Computed values

## Ti24W32C39 in R-3m
DFT (r2SCAN) results
calculated VBM–CBM gap: 0.00 eV

## TiFeAs in Pnma
DFT (r2SCAN) results
calculated density: 7.00 g/cm^3
energy above the convex hull of competing phases: 38 meV per atom
cohesive energy E<sub>c</sub>: 4.74 eV/atom
D(E<sub>F</sub>): 0.50 per eV per atom

## CoGeMo<sub>2</sub>Se<sub>6</sub> in P2<sub>1</sub>/c
r2SCAN+rVV10 results
magnetic moment: 0.00 μB per atom

## K2HgTe2 in I-42d
r2SCAN+rVV10 results
magnetic moment: 0.00 μB per atom

## IrHg<sub>3</sub>O<sub>6</sub> in R-3c
DFT (r2SCAN) results
magnetic moment: 0.00 μB per atom

## hexagonal Mn<sub>3</sub>Ge
DFT (r2SCAN) results
E(lowest collinear) − E(noncollinear): 113.2 meV per magnetic atom
energy lowering due to spin noncollinearity with the structure frozen: 117.4 meV per magnetic atom
energy lowering from the most stable planar or collinear to a non-coplanar spin structure: 0.0 meV per magnetic atom
E(trial's own order) − E(lowest order found, collinear or not): 113.2 meV per magnetic atom
relative spin angle θ for the closest neighbors that are not collinear: 120 °
net magnetic moment per magnetic atom with unconstrained spin directions: 0.00 Bohr magnetons

## Li<sub>3</sub>WO<sub>5</sub>H in P1
hybrid DFT (HSE06) results
calculated VBM–CBM gap: 5.31 eV

## IrP2O5 in C2/c
r2SCAN+rVV10 results
average volume per atom: 12.7 Å3/atom